[PET-OMat-S (machine-learned potential)] CuPt-ordered GaAlAs2 (remark: without LO-TO splitting): highest-frequency Γ mode without LO–TO splitting = 348 cm^-1
[DFT (LDA)] Mn5Co3 [Im-3m] (remark: doubtful): mean density of states in a window of roughly ±0.2 eV centred on E_F = 1.020 states/eV per atom, DOS spin polarization near E_F = 62.24 %, largest single-site spin moment (m_max) = 2.470 μB
[DFT (LDA)] thallium monoselenide [P63/mmc], started as NiAs type (remark: doubtful): mean carrier speed at the Fermi energy = 7.886 10⁵ m/s
[DFT-PBE] WTaSe2Te2 [P-6m2] (remark: doubtful: it includes the strain energy of another functional's geometry): ΔE_f = -0.41 eV per atom
[HSEsol] fluorite PrO2 [Fm-3m], at 4 GPa: largest single-site spin moment (m_max) = 1.280 μB; vs experiment: PrO2 (Fm-3m) at ambient pressure: ordered moment 0.6 μB (for Pr, low temperature, approximate value)
[DFT-PBE] TaGe [F-43m] (remark: doubtful: the cell is unstable against strain in DFT): elastic tensor component C11 = 103.1 GPa, elastic tensor component C12 = 89.55 GPa, elastic tensor component C44 = -16.38 GPa
[PET-OMAD-S (machine-learned potential)] silicon dioxide [P6222], +2.4% biaxial strain in the (0001) plane, other dimensions held: ΔE vs. the undeformed cell = 13.33 meV/atom, ⟨σ_∥⟩ (tension positive) = 6.248 GPa
[PW91] Zn3PAs [Pmm2], on the lattice of Zn3PSb: calculated band gap = 0.00 eV
[DFT-PBE] La2YLuO6 [P3m1], +0.5% uniaxial strain along [11-20]: volume per atom = 14.9 Å³/atom
[DFT-PBE] HfCr5CN5 [P3m1] (remark: doubtful): mean density of states in a window of roughly ±0.4 eV centred on E_F = 0.613 states/eV per atom
[PBE+U] LiMnO2 [Fddd]: net magnetic moment μ = 0.00 Bohr magnetons per atom
[DFT-PBE] ferroelectric orthorhombic hafnium dioxide: lowest q = 0 optical phonon frequency ν_opt (minus sign if imaginary) = 116.4 cm^-1, mean clamped-ion dielectric constant = 4.992; vs experiment: HfO2 (phase not stated): electronic permittivity 4 (from refractive index squared)
[GFN1-xTB (tight binding)] 4H-germanium, +1.5% biaxial strain in the (0001) plane (remark: without LO-TO splitting): highest-frequency Γ mode without LO–TO splitting = 215 cm^-1; vs experiment: unstrained Ge (diamond, Fd-3m): highest zone-centre phonon 300.7 cm⁻¹ (single crystal, 298 K, Raman scattering)
[DFT (LDA)] Cs2NaYCl6 [P4/mmm], at 8 GPa: effective mass of electrons = 0.94 m₀
[DFT-PBE] GeSi5 [P3m1], at 2 GPa: calculated E_g (direct) = 1.244 eV
[TPSS] TiHfSi2 [Pmmm]: mean density of states in a window of roughly ±0.2 eV centred on E_F = 0.485 states/eV per atom